Relaxed structures from a DFT study of Pd on Cd's site in Mg3CdTe4 (P-43m)

They can include metastable forms and reference structures, such as a clean host or a free molecule. Learned potentials proposed many of the starting structures, and made any amorphous part.

A periodic cell (Cd5Mg18PdTe24, charge +1, net moment 1 μB), relaxed in HSE06:
48
Lattice="6.4584 -6.4584 6.4584 6.4584 -6.4584 -6.4584 6.4584 12.9167 0" pbc="T T T"
Te 7.955 -4.967 -5.127
Te 11.409 4.974 -5.128
Te 11.285 -1.643 -4.832
Te 8.085 1.645 -4.831
Mg 9.646 -6.501 -3.361
Mg 6.432 -3.271 -3.36
Mg 12.936 3.275 -3.362
Mg 9.722 6.505 -3.36
Mg 9.685 0.001 -3.238
Te 4.879 -4.873 -1.7
Te 11.187 -4.852 -1.702
Te 8.093 -1.722 -1.711
Te 11.281 1.722 -1.711
Te 8.185 4.851 -1.703
Te 14.494 4.871 -1.702
Te 14.475 -1.636 -1.6
Te 4.898 1.634 -1.595
Te 1.714 -1.698 -1.322
Te 17.658 1.697 -1.309
Mg 16.104 -3.258 -0.063
Mg 3.267 3.259 -0.063
Cd 12.847 -6.41 -0.008
Mg 9.651 -3.271 0.021
Cd 6.526 -0.072 -0.008
Cd 12.848 0.067 -0.012
Mg 9.721 3.271 0.02
Cd 6.53 6.409 -0.005
Cd 12.916 6.457 0.035
Mg 3.404 -3.398 0.111
Mg 15.966 3.401 0.12
Te 11.262 -1.635 1.611
Te 8.11 1.637 1.611
Te 11.217 -8.016 1.692
Te 8.066 -4.856 1.728
Te 4.911 -1.705 1.69
Te 14.455 1.704 1.688
Te 11.303 4.859 1.728
Te 8.155 8.024 1.692
Mg 12.931 -3.198 3.22
Mg 9.687 0.002 3.216
Mg 6.438 3.198 3.218
Mg 9.665 -6.429 3.385
Mg 6.479 -3.275 3.388
Mg 12.888 3.274 3.386
Mg 9.707 6.434 3.385
Te 8.082 -1.584 4.866
Te 11.291 1.583 4.871
Pd 12.916 6.457 6.14

A periodic cell (Cd5Mg18PdTe24, charge +4), relaxed in DD-RSH-CAM:
48
Lattice="6.4584 -6.4584 6.4584 6.4584 -6.4584 -6.4584 6.4584 12.9167 0" pbc="T T T"
Pd 6.443 -6.442 -6.297
Te 8.17 -4.971 -5.112
Te 11.206 4.969 -5.108
Te 11.283 -1.644 -4.834
Te 8.094 1.635 -4.829
Mg 6.409 -3.235 -3.291
Mg 9.692 -0.001 -3.264
Mg 12.962 3.231 -3.29
Mg 9.779 -6.571 -3.217
Mg 9.602 6.577 -3.22
Te 4.82 -4.8 -1.666
Te 11.232 -4.821 -1.671
Te 8.122 -1.71 -1.74
Te 11.268 1.698 -1.735
Te 8.151 4.813 -1.678
Te 14.56 4.795 -1.675
Te 14.445 -1.604 -1.615
Te 4.936 1.597 -1.614
Te 1.535 -1.333 -1.368
Te 17.807 1.353 -1.392
Mg 15.989 -3.348 -0.17
Mg 3.388 3.344 -0.181
Cd 12.858 -6.418 -0.005
Mg 9.683 -3.214 -0.028
Cd 6.562 -0.1 -0.009
Cd 12.825 0.086 -0.002
Mg 9.699 3.204 -0.033
Cd 6.524 6.406 -0.012
Cd 12.92 6.452 -0.045
Mg 3.32 -3.264 0.105
Mg 16.055 3.265 0.111
Te 8.079 -4.837 1.619
Te 11.252 -1.641 1.631
Te 8.128 1.637 1.629
Te 11.292 4.834 1.619
Te 8.129 8.078 1.647
Te 11.238 -8.074 1.658
Te 4.923 -1.713 1.697
Te 14.445 1.718 1.706
Mg 9.744 -6.32 3.208
Mg 12.94 -3.197 3.184
Mg 9.684 -0.008 3.226
Mg 6.439 3.19 3.185
Mg 9.623 6.321 3.198
Mg 6.569 -3.285 3.301
Mg 12.79 3.28 3.309
Te 8.066 -1.604 4.855
Te 11.3 1.591 4.859

A periodic cell (Cd5Mg18PdTe24, charge +3, net moment 1 μB), relaxed in DD-RSH-CAM:
48
Lattice="6.4584 -6.4584 6.4584 6.4584 -6.4584 -6.4584 6.4584 12.9167 0" pbc="T T T"
Te 7.954 -4.987 -5.067
Te 11.406 5.002 -5.073
Te 11.258 -1.674 -4.843
Te 8.115 1.671 -4.84
Mg 9.73 -6.564 -3.259
Mg 6.376 -3.207 -3.272
Mg 9.689 0 -3.271
Mg 12.994 3.207 -3.276
Mg 9.643 6.566 -3.257
Te 4.835 -4.827 -1.668
Te 11.205 -4.828 -1.706
Te 8.115 -1.707 -1.727
Te 11.267 1.703 -1.727
Te 8.171 4.821 -1.708
Te 14.543 4.821 -1.674
Te 14.46 -1.622 -1.621
Te 4.916 1.614 -1.615
Te 1.61 -1.569 -1.38
Te 17.759 1.564 -1.368
Mg 16.059 -3.291 -0.155
Mg 3.315 3.286 -0.155
Cd 12.869 -6.38 -0.017
Mg 9.676 -3.241 -0.011
Cd 6.556 -0.067 -0.008
Cd 12.824 0.057 -0.01
Mg 9.701 3.234 -0.014
Cd 6.513 6.373 -0.017
Cd 12.919 6.454 -0.002
Mg 3.352 -3.35 0.13
Mg 16.022 3.349 0.139
Te 11.257 -1.643 1.62
Te 8.12 1.639 1.62
Te 11.237 -8.024 1.669
Te 8.081 -4.844 1.656
Te 4.903 -1.704 1.677
Te 14.465 1.7 1.675
Te 11.291 4.841 1.655
Te 8.137 8.029 1.666
Mg 12.929 -3.202 3.196
Mg 9.687 -0.003 3.207
Mg 6.442 3.196 3.194
Mg 9.715 -6.346 3.272
Mg 6.562 -3.243 3.29
Mg 12.807 3.234 3.287
Mg 9.659 6.345 3.271
Te 8.073 -1.587 4.857
Te 11.301 1.58 4.862
Pd 6.459 -6.458 6.358

A periodic cell (Cd5Mg18PdTe24, charge +2), relaxed in DD-RSH-CAM:
48
Lattice="6.4584 -6.4584 6.4584 6.4584 -6.4584 -6.4584 6.4584 12.9167 0" pbc="T T T"
Te 7.871 -5.075 -5.113
Te 11.496 5.08 -5.112
Te 11.251 -1.687 -4.847
Te 8.122 1.687 -4.846
Mg 9.678 -6.55 -3.323
Mg 6.381 -3.254 -3.337
Mg 9.688 0.001 -3.265
Mg 12.993 3.254 -3.338
Mg 9.694 6.552 -3.322
Te 4.876 -4.87 -1.689
Te 11.18 -4.84 -1.721
Te 8.101 -1.733 -1.745
Te 11.279 1.729 -1.745
Te 8.194 4.834 -1.723
Te 14.505 4.862 -1.69
Te 14.478 -1.628 -1.617
Te 4.899 1.62 -1.61
Te 1.728 -1.677 -1.307
Te 17.648 1.67 -1.289
Mg 16.127 -3.226 -0.106
Mg 3.249 3.226 -0.108
Cd 12.868 -6.375 -0.023
Mg 9.653 -3.262 0.008
Cd 6.537 -0.082 -0.017
Cd 12.838 0.068 -0.022
Mg 9.72 3.255 0.006
Cd 6.515 6.372 -0.02
Cd 12.918 6.451 0.046
Mg 9.51 -9.506 0.13
Mg 9.865 9.504 0.116
Te 11.256 -1.633 1.607
Te 8.116 1.63 1.606
Te 11.226 -8.008 1.672
Te 8.07 -4.847 1.715
Te 4.904 -1.72 1.681
Te 14.463 1.713 1.68
Te 11.298 4.843 1.715
Te 8.151 8.014 1.669
Mg 12.923 -3.194 3.204
Mg 9.686 0 3.216
Mg 6.447 3.191 3.202
Mg 9.681 -6.406 3.339
Mg 9.695 6.411 3.341
Mg 6.491 -3.274 3.362
Mg 12.876 3.267 3.358
Te 8.073 -1.597 4.86
Te 11.302 1.592 4.866
Pd 12.919 6.453 6.097

A periodic cell (Cd5Mg18PdTe24, charge +1, net moment 3 μB), relaxed in DD-RSH-CAM:
48
Lattice="6.4584 -6.4584 6.4584 6.4584 -6.4584 -6.4584 6.4584 12.9167 0" pbc="T T T"
Pd 6.452 -6.453 -6.45
Te 8.002 -4.915 -4.911
Te 11.368 4.918 -4.911
Te 11.266 -1.663 -4.834
Te 8.106 1.664 -4.833
Mg 9.687 0.001 -3.256
Mg 9.688 -6.508 -3.241
Mg 6.412 -3.23 -3.241
Mg 12.957 3.23 -3.241
Mg 9.685 6.511 -3.241
Te 11.242 -4.825 -1.669
Te 8.103 -1.669 -1.683
Te 11.272 1.667 -1.68
Te 8.132 4.823 -1.673
Te 4.803 -4.802 -1.625
Te 14.522 -1.628 -1.626
Te 4.852 1.626 -1.624
Te 14.568 4.803 -1.629
Te 1.54 -1.54 -1.528
Te 17.821 1.549 -1.535
Mg 9.686 -9.686 0.048
Cd 6.457 -6.459 0.002
Cd 12.893 -6.424 -0.001
Mg 9.689 -3.224 -0.005
Mg 16.14 -3.223 -0.043
Cd 6.495 -0.034 -0.006
Cd 12.882 0.029 -0.004
Mg 3.234 3.223 -0.044
Mg 9.683 3.223 -0.006
Cd 6.483 6.42 -0.004
Mg 9.682 9.689 0.046
Te 8.094 -4.822 1.629
Te 11.271 -1.627 1.634
Te 8.1 1.628 1.633
Te 11.276 4.823 1.629
Te 11.25 -8.066 1.661
Te 4.846 -1.67 1.659
Te 14.523 1.673 1.661
Te 8.118 8.069 1.659
Mg 12.916 -3.216 3.219
Mg 9.685 0.001 3.235
Mg 6.453 3.216 3.219
Mg 9.675 -6.406 3.255
Mg 6.508 -3.241 3.253
Mg 12.861 3.244 3.255
Mg 9.693 6.408 3.251
Te 8.082 -1.62 4.845
Te 11.29 1.618 4.846

A periodic cell (Cd5Mg18PdTe24, net moment 2 μB), relaxed in DD-RSH-CAM:
48
Lattice="6.4584 -6.4584 6.4584 6.4584 -6.4584 -6.4584 6.4584 12.9167 0" pbc="T T T"
Te 7.961 -4.971 -4.972
Te 11.403 4.98 -4.973
Te 11.256 -1.664 -4.831
Te 8.112 1.664 -4.831
Mg 9.646 -6.484 -3.303
Mg 6.444 -3.285 -3.308
Mg 12.922 3.289 -3.311
Mg 9.722 6.488 -3.299
Mg 9.686 0.002 -3.238
Te 11.223 -4.838 -1.677
Te 8.096 -1.697 -1.691
Te 11.277 1.698 -1.69
Te 8.148 4.836 -1.677
Te 14.527 4.846 -1.653
Te 4.847 -4.846 -1.65
Te 14.521 -1.637 -1.625
Te 4.853 1.636 -1.62
Te 1.696 -1.667 -1.487
Te 17.68 1.663 -1.476
Cd 6.459 -6.46 0.03
Cd 12.894 -6.432 -0.01
Mg 9.663 -3.256 0.015
Mg 16.173 -3.179 0.001
Cd 6.486 -0.05 -0.013
Cd 12.888 0.045 -0.015
Mg 3.197 3.18 0
Mg 9.708 3.255 0.016
Cd 6.48 6.428 -0.008
Mg 3.304 -3.3 0.05
Mg 16.068 3.303 0.053
Te 11.264 -1.63 1.623
Te 8.103 1.633 1.625
Te 11.263 -8.059 1.661
Te 8.087 -4.838 1.701
Te 4.869 -1.676 1.673
Te 14.501 1.677 1.67
Te 11.282 4.841 1.7
Te 8.107 8.065 1.659
Mg 12.921 -3.213 3.225
Mg 9.686 0.003 3.238
Mg 6.445 3.214 3.226
Mg 9.676 -6.471 3.311
Mg 6.443 -3.276 3.329
Mg 12.925 3.274 3.326
Mg 9.696 6.477 3.311
Te 8.096 -1.631 4.844
Te 11.277 1.632 4.849
Pd 6.461 -6.462 6.231

A periodic cell (Cd5Mg18PdTe24, charge -1, net moment 1 μB), relaxed in DD-RSH-CAM:
48
Lattice="6.4584 -6.4584 6.4584 6.4584 -6.4584 -6.4584 6.4584 12.9167 0" pbc="T T T"
Te 8.089 -4.811 -4.956
Te 11.277 4.822 -4.963
Te 11.308 -1.599 -4.82
Te 8.06 1.603 -4.821
Mg 9.63 -6.423 -3.333
Mg 6.49 -3.271 -3.322
Mg 12.878 3.279 -3.33
Mg 9.739 6.43 -3.333
Mg 12.898 -3.236 -3.231
Mg 9.684 0.003 -3.215
Mg 6.467 3.237 -3.23
Te 4.85 -4.848 -1.686
Te 11.24 -4.835 -1.661
Te 8.09 -1.666 -1.652
Te 11.282 1.671 -1.656
Te 8.129 4.837 -1.664
Te 14.524 4.847 -1.69
Te 14.529 -1.655 -1.632
Te 4.841 1.653 -1.627
Te 17.73 1.638 -1.485
Te 8.103 11.269 -1.496
Cd 12.862 -6.483 -0.007
Mg 3.279 -3.269 -0.013
Mg 9.659 -3.26 0.015
Mg 16.12 -3.264 0.008
Cd 6.454 -0.031 -0.001
Cd 12.918 0.03 -0.01
Mg 3.25 3.266 0.01
Mg 9.71 3.262 0.012
Mg 16.094 3.269 -0.012
Cd 6.514 6.481 -0.003
Cd 12.917 6.456 0.003
Te 11.275 -1.643 1.618
Te 8.096 1.647 1.62
Te 11.231 -8.078 1.667
Te 8.08 -4.836 1.69
Te 4.847 -1.667 1.663
Te 14.521 1.667 1.657
Te 11.29 4.836 1.689
Te 8.142 8.081 1.669
Mg 9.687 0.002 3.212
Mg 9.639 -6.494 3.334
Mg 6.412 -3.283 3.33
Mg 12.956 3.278 3.325
Mg 9.734 6.495 3.335
Te 8.097 -1.617 4.817
Te 11.277 1.615 4.821
Pd 6.46 -6.461 6.448

A periodic cell (Cd5Mg18PdTe24, charge -2), relaxed in DD-RSH-CAM:
48
Lattice="6.4584 -6.4584 6.4584 6.4584 -6.4584 -6.4584 6.4584 12.9167 0" pbc="T T T"
Pd 6.466 -6.467 -6.445
Te 8.008 -4.89 -4.881
Te 11.359 4.892 -4.882
Te 11.273 -1.634 -4.836
Te 8.096 1.636 -4.834
Mg 9.606 -6.408 -3.286
Mg 6.499 -3.288 -3.279
Mg 12.875 3.296 -3.282
Mg 9.763 6.411 -3.285
Mg 12.91 -3.217 -3.22
Mg 9.689 0.003 -3.225
Mg 6.457 3.218 -3.218
Te 8.107 -8.107 -1.627
Te 4.81 -4.809 -1.628
Te 11.279 -4.832 -1.639
Te 8.085 -1.63 -1.633
Te 14.576 -1.643 -1.648
Te 4.792 1.642 -1.646
Te 11.292 1.635 -1.632
Te 8.092 4.832 -1.64
Mg 9.756 -9.756 -0.066
Mg 9.618 9.754 -0.067
Cd 6.458 -6.458 -0.019
Cd 12.91 -6.496 0.003
Mg 9.674 -3.244 0
Cd 6.414 -0.003 -0.002
Cd 12.96 0.004 -0.001
Mg 9.698 3.246 -0.001
Cd 6.464 6.495 0.003
Mg 16.217 -3.161 0.067
Mg 3.15 3.16 0.066
Te 11.269 -8.103 1.645
Te 8.089 -4.817 1.646
Te 4.799 -1.633 1.642
Te 11.283 -1.636 1.631
Te 8.088 1.639 1.631
Te 14.569 1.636 1.643
Te 11.277 4.823 1.646
Te 8.102 8.107 1.645
Mg 9.684 0 3.242
Mg 9.614 -6.537 3.274
Mg 6.369 -3.284 3.272
Mg 12.991 3.284 3.268
Mg 9.753 6.542 3.28
Te 8.095 -1.655 4.807
Te 11.273 1.654 4.809
Te 4.913 -4.906 4.901
Te 14.463 4.897 4.891

A periodic cell (Cd5Mg18PdTe24), relaxed in DD-RSH-CAM:
48
Lattice="6.4584 -6.4584 6.4584 6.4584 -6.4584 -6.4584 6.4584 12.9167 0" pbc="T T T"
Te 8.076 -4.837 -5.17
Te 11.286 4.85 -5.17
Te 11.329 -1.582 -4.811
Te 8.034 1.589 -4.815
Mg 9.615 -6.456 -3.429
Mg 6.487 -3.3 -3.419
Mg 12.879 3.305 -3.421
Mg 9.748 6.463 -3.422
Mg 12.888 -3.258 -3.237
Mg 9.681 0.005 -3.214
Mg 6.478 3.258 -3.23
Te 14.495 4.869 -1.751
Te 4.883 -4.875 -1.747
Te 11.177 -4.862 -1.713
Te 8.095 -1.739 -1.702
Te 11.275 1.74 -1.705
Te 8.192 4.864 -1.709
Te 14.483 -1.65 -1.613
Te 4.895 1.643 -1.601
Te 11.25 -11.251 -1.277
Te 1.672 -1.671 -1.289
Cd 6.463 -6.46 0.013
Cd 12.81 -6.466 -0.016
Mg 9.649 -3.291 0.028
Mg 16.044 -3.326 -0.046
Cd 6.506 -0.091 -0.001
Cd 12.87 0.079 -0.016
Mg 3.328 3.327 -0.047
Mg 9.723 3.29 0.027
Cd 6.562 6.466 -0.003
Mg 3.389 -3.377 0.058
Mg 15.981 3.372 0.064
Te 11.267 -1.648 1.604
Te 8.107 1.65 1.606
Te 11.181 -8.045 1.71
Te 8.074 -4.864 1.743
Te 4.905 -1.73 1.706
Te 14.455 1.725 1.698
Te 11.296 4.869 1.739
Te 8.189 8.052 1.718
Mg 9.69 0.003 3.194
Mg 9.634 -6.464 3.433
Mg 6.458 -3.318 3.431
Mg 12.909 3.319 3.422
Mg 9.745 6.47 3.438
Te 8.098 -1.585 4.835
Te 11.278 1.587 4.843
Pd 12.915 6.458 6.358

A periodic cell (Cd5Mg18PdTe24), relaxed in DD-RSH-CAM:
48
Lattice="6.4584 -6.4584 6.4584 6.4584 -6.4584 -6.4584 6.4584 12.9167 0" pbc="T T T"
Te 8.003 -4.918 -5.053
Te 11.364 4.921 -5.053
Te 11.29 -1.627 -4.832
Te 8.08 1.628 -4.831
Mg 9.63 -6.468 -3.354
Mg 9.739 6.47 -3.354
Mg 6.464 -3.283 -3.347
Mg 12.904 3.285 -3.349
Mg 9.685 0.001 -3.23
Te 4.863 -4.857 -1.69
Te 11.205 -4.847 -1.69
Te 8.094 -1.702 -1.689
Te 11.278 1.702 -1.689
Te 8.165 4.846 -1.691
Te 14.508 4.857 -1.692
Te 14.5 -1.651 -1.614
Te 4.871 1.652 -1.612
Te 1.701 -1.685 -1.399
Te 17.671 1.685 -1.393
Cd 12.848 -6.448 -0.008
Mg 9.648 -3.278 0.018
Mg 16.125 -3.247 -0.021
Cd 6.5 -0.046 -0.011
Cd 12.872 0.046 -0.011
Mg 3.244 3.249 -0.02
Mg 9.723 3.28 0.018
Cd 6.526 6.447 -0.007
Cd 12.915 6.457 0.024
Mg 3.355 -3.338 0.071
Mg 16.016 3.341 0.073
Te 11.26 -1.647 1.615
Te 8.11 1.651 1.615
Te 11.224 -8.049 1.689
Te 8.073 -4.851 1.725
Te 4.89 -1.681 1.681
Te 14.481 1.682 1.68
Te 11.299 4.851 1.726
Te 8.148 8.052 1.688
Mg 12.934 -3.21 3.218
Mg 9.686 0.002 3.212
Mg 6.434 3.211 3.219
Mg 9.657 -6.465 3.373
Mg 6.441 -3.278 3.368
Mg 12.931 3.278 3.369
Mg 9.714 6.466 3.371
Te 8.092 -1.603 4.843
Te 11.281 1.604 4.845
Pd 6.457 -6.459 6.21

A periodic cell (Cd5Mg18PdTe24, charge +2, net moment 2 μB), relaxed in DD-RSH-CAM:
48
Lattice="6.4584 -6.4584 6.4584 6.4584 -6.4584 -6.4584 6.4584 12.9167 0" pbc="T T T"
Pd 6.452 -6.453 -6.432
Te 8.034 -4.887 -5.064
Te 11.328 4.898 -5.067
Te 11.29 -1.637 -4.826
Te 8.081 1.64 -4.826
Mg 9.701 -6.527 -3.296
Mg 6.414 -3.224 -3.292
Mg 12.953 3.228 -3.296
Mg 9.67 6.533 -3.296
Mg 9.686 0.002 -3.247
Te 4.839 -4.833 -1.684
Te 11.208 -4.838 -1.698
Te 8.118 -1.714 -1.704
Te 11.259 1.713 -1.703
Te 8.166 4.836 -1.7
Te 14.533 4.833 -1.689
Te 14.471 -1.619 -1.615
Te 4.903 1.616 -1.609
Te 1.563 -1.561 -1.372
Te 17.797 1.567 -1.37
Mg 16.04 -3.31 -0.119
Mg 3.334 3.309 -0.117
Cd 12.855 -6.42 -0.009
Mg 9.679 -3.258 0.013
Cd 6.542 -0.067 -0.003
Cd 12.835 0.061 -0.006
Mg 9.694 3.256 0.011
Cd 6.522 6.416 -0.009
Cd 12.917 6.456 0.013
Mg 3.329 -3.323 0.089
Mg 16.04 3.327 0.096
Te 11.263 -1.638 1.621
Te 8.11 1.64 1.622
Te 11.214 -8.043 1.685
Te 8.084 -4.852 1.675
Te 4.894 -1.711 1.68
Te 14.472 1.711 1.678
Te 11.287 4.853 1.674
Te 8.155 8.051 1.682
Mg 12.924 -3.202 3.212
Mg 9.686 0 3.204
Mg 6.446 3.201 3.21
Mg 9.679 -6.385 3.323
Mg 6.541 -3.263 3.316
Mg 12.828 3.26 3.315
Mg 9.692 6.388 3.318
Te 8.083 -1.59 4.852
Te 11.29 1.587 4.854

A periodic cell (Cd5Mg18PdTe24, charge +1, net moment 1 μB), relaxed in DD-RSH-CAM:
48
Lattice="6.4584 -6.4584 6.4584 6.4584 -6.4584 -6.4584 6.4584 12.9167 0" pbc="T T T"
Te 7.947 -4.973 -5.13
Te 11.416 4.981 -5.131
Te 11.28 -1.648 -4.83
Te 8.091 1.651 -4.83
Mg 9.644 -6.5 -3.362
Mg 6.432 -3.273 -3.361
Mg 12.936 3.277 -3.363
Mg 9.724 6.504 -3.362
Mg 9.685 0.001 -3.239
Te 4.873 -4.867 -1.704
Te 11.183 -4.848 -1.707
Te 8.096 -1.727 -1.716
Te 11.277 1.727 -1.716
Te 8.189 4.847 -1.708
Te 14.5 4.865 -1.706
Te 14.479 -1.642 -1.603
Te 4.894 1.64 -1.598
Te 1.716 -1.7 -1.32
Te 17.655 1.699 -1.308
Mg 16.109 -3.253 -0.06
Mg 3.262 3.254 -0.059
Cd 12.848 -6.41 -0.008
Mg 9.651 -3.272 0.021
Cd 6.526 -0.072 -0.009
Cd 12.848 0.067 -0.013
Mg 9.721 3.271 0.02
Cd 6.529 6.409 -0.005
Cd 12.916 6.457 0.034
Mg 3.403 -3.397 0.113
Mg 15.967 3.4 0.122
Te 11.258 -1.64 1.614
Te 8.113 1.641 1.615
Te 11.212 -8.021 1.698
Te 8.069 -4.854 1.734
Te 4.906 -1.71 1.696
Te 14.459 1.709 1.694
Te 11.3 4.856 1.734
Te 8.16 8.028 1.698
Mg 12.931 -3.199 3.219
Mg 9.687 0.002 3.216
Mg 6.437 3.199 3.217
Mg 9.667 -6.429 3.387
Mg 6.48 -3.274 3.389
Mg 12.888 3.273 3.388
Mg 9.706 6.434 3.387
Te 8.088 -1.588 4.863
Te 11.286 1.587 4.868
Pd 12.916 6.457 6.131
